{"compound": "Mg3Sb2 (trimagnesium diantimonide)", "space_group": "P-3m1, no. 164", "method": "DFT (r2SCAN)", "crystallographic density Dx [g cm⁻³]": 4.03, "cohesive energy [eV atom⁻¹]": 2.53, "experimental value": "density 4 g/cm³ (hexagonal)"}
{"compound": "CsVO3", "space_group": "Pbcm", "method": "hybrid DFT (HSE06)", "calculated direct gap Eg^dir [eV]": 4.74}